First-principles data

| Crystal | Case | Method | Remark | Quadrupole coupling C_Q of ⁷¹Ga [MHz] |
|---|---|---|---|---|
| amorphous In-Ga-Zn-O (In:Ga:Zn = 1:4:1) | Ga atom (bonded to 5 O; 2.57 Å from the defect) at an O vacancy (charge 0; the missing O was bonded to 1 In, 1 Ga and 1 Zn; nearest metals In at 2.3 Å, Zn at 2.3 Å, Ga at 2.6 Å, Ga at 2.6 Å and Zn at 3.2 Å) | LAK on r2SCAN geometries | such values missed their lab check; a learned potential made the glass; it may ionize in a larger cell; includes a lasting rearrangement of the glass | -23.9 |